1. 3R-MoS2, silicon interstitial defect: DD-RSH-CAM (remark: a lower state may be missing; this method missed its lab check) transition level above valence band (+2/0) 1.03 eV, transition level below conduction band (+2/0) 0.36 eV
2. gas-phase reaction Ba(OtBu)2 → Ba(OH)(OtBu) + Me2C=CH2: ωB97M-V//PBE0-D3(BJ) in PySCF (remark: not checked against measurements) activation enthalpy at 298 K (one step) 252.8 kJ/mol
3. rearranged model of amorphous Al2O3 with OH termination in which fluorine replaces 1.8 OH groups per square nanometer, reaction OH(surface) + 1/2 F2(g) → F(surface) + 1/2 O2(g) + 1/2 H2(g), 1.11 nm² cell: RPBE//r2SCAN+rVV10 (remark: not checked against measurements; one patch of a glass that a learned potential made) mean reaction energy (from zero up to this coverage) -0.91 eV
4. aqueous [Ru(C6H5N3)(H2O)5]³⁺, octahedral, doublet, ligand bound by 1 ring N, protonated at ring N; ligand, in any protonation state: benzotriazole: B3LYP-D4/C-PCM with 12 explicit outer waters (remark: a structure keeps a stray imaginary mode) mean bond length from Ru to the ligand's ring N 2.013 Å, mean bond length from Ru to water 2.065 Å, number of hydrogen bonds donated to the outer waters 11, number of hydrogen bonds accepted from the outer waters 1
5. the reaction TaCl5(g) + 2 SiCl4(g) + 13/2 H2(g) → TaSi2(s) + 13 HCl(g): rev-vdW-DF2 (remark: this method missed its lab check, putting depositions too far uphill) electronic reaction energy 8.48 eV, reaction free energy with each gas at 1 bar (200 °C) 5.86 eV, reaction free energy with each gas at 1 bar (300 °C) 5.31 eV, reaction free energy with each gas at 1 bar (400 °C) 4.76 eV
6. reaction of 2 Ru(CO)5(g) with 6 SiH2I2(g) to give Ru2Si3(s), 3 SiI4(g), 10 CO(g) and 6 H2(g): r2SCAN+rVV10//rev-vdW-DF2 (remark: this method missed its lab check, putting depositions too far uphill) electronic reaction energy 3.74 eV, reaction free energy with each gas at 1 bar (200 °C) -3.14 eV, reaction free energy with each gas at 1 bar (300 °C) -4.43 eV, reaction free energy with each gas at 1 bar (400 °C) -5.72 eV
7. solid copper (space group Fm-3m), etch reaction Cu(s) + 2 HCl(g) + 2 NH3(g) → CuCl2(NH3)2(g) + H2(g): RPBE//r2SCAN+rVV10 (remark: only r2SCAN+rVV10 has a lab check's verdict) overall reaction energy per atom removed -0.50 eV
8. the gas-phase reaction Al(CH3)Br2 → AlBr + CH3Br: transition-state theory on ωB97M-V//PBE0-D3(BJ) with Lindemann falloff (remark: this method missed its lab check on main-group rates; the program warned about an electronic state) log10 of the rate constant in s⁻¹ (300 °C, in 100 Pa of N2) -24.0
9. Ru interstitial in hydrogenated amorphous silicon carbonitride (a-SiCN:H, 39 at.% H), charge -1, Fermi level at mid-gap, mean over cells' lowest sites: PBEsol on r2SCAN geometries (remark: not checked against measurements; the glass is a bond-switching model; this method may prefer other sites) solution energy (against bulk Ru) 3.11 eV, solution energy (against a free Ru atom) -4.65 eV
10. a-HfO2 slab with 6.7 surface OH per nm², tetrakis(tert-butoxo)hafnium adsorbed on a full inhibitor layer of bis(dimethylamino)dimethylsilane (bound by SiMe2(NMe2)2 + H* → SiC4H12N* + C2H7N; 1.7 per nm²), 1.19 nm² cell: r2SCAN+rVV10 (remark: not checked against measurements; crowded by its periodic images; one patch of a glass that a learned potential made) molecular adsorption energy (negative if bound) -1.17 eV
11. gas-phase dissociative ionization e⁻ + BBr3(NCMe) → BBr2(NCMe)⁺ + Br + 2 e⁻, NCMe: acetonitrile: PBE0-D3(BJ)//ωB97X-D3(BJ) (remark: not checked against measurements) thermochemical threshold energy at 0 K 9.28 eV
12. Al on N's site in a stack of amorphous HfO2 and amorphous SiO2 between TiN(001) electrodes with 1.7 more O per nm², 2.3 Å from the electrode's outer plane at interface 1 (with the amorphous HfO2), at a site bonded to 5 Ti, 8.6×10¹³ per cm²: GGA-PBEsol (remark: one site in one model; the defect moves or rebonds away from this site; includes another atom's leaving its site; includes a wider rearrangement of the stack; not checked against measurements) formation energy at the electrode's Fermi level (against fcc Al and N2 molecules) 2.96 eV
13. amorphous ternary oxide containing indium and gallium in a mole ratio of 3 to 1, O atom (bonded to 3 In; 2.83 Å from the defect) at interstitial H (charge -1; as H on metal; nearest metals In at 1.9 Å, In at 2.0 Å, Ga at 2.8 Å, Ga at 3.2 Å and In at 3.4 Å): r²SCAN (remark: not checked against measurements; a learned potential made the glass; usually not the lowest form at this charge; without the cell's charged background, about 0.2 eV higher per unit of positive charge; with the core hole its sign may differ) initial-state O 1s binding-energy shift (relative to its element's mean in the defect-free film) -0.54 eV, initial-state O 1s binding-energy shift (relative to the same atom without the defect) -0.15 eV
14. gas-phase dissociative ionization e⁻ + SiMe(OMe) → SiMe⁺ + OCH3 + 2 e⁻: B2GP-PLYP-D3(BJ)//ωB97X-D3(BJ) (remark: not checked against measurements) thermochemical threshold energy at 0 K 11.67 eV
15. [Y(HO2)(H2O)6]²⁺(aq) ⇌ [Y(HO2)(OH)(H2O)5]⁺(aq) + H⁺(aq), ligand, in any protonation state: peroxide: r2SCAN-D4/SMD//B3LYP-D4 with 12 explicit outer waters (remark: the same calculation in ωB97M-V/SMD missed its lab check; the method's mean absolute error on like measurements is 2.6 log units) pKa at 25 °C 2.9
16. base-centered orthorhombic (BCO) TiNi, axes a < c < b: RPBE + Boltzmann transport with electron-phonon scattering (remark: the same calculation in r2SCAN missed its lab check) phonon-limited resistivity at 295 K (along a) 31.9 μΩ cm, phonon-limited resistivity at 295 K (along b) 41.5 μΩ cm, phonon-limited resistivity at 295 K (along c) 37.9 μΩ cm, phonon-limited resistivity at 295 K (from the conductivity's mean over directions) 36.7 μΩ cm, electron mean free path at 295 K, as ρλ over the phonon-limited resistivity 5.48 nm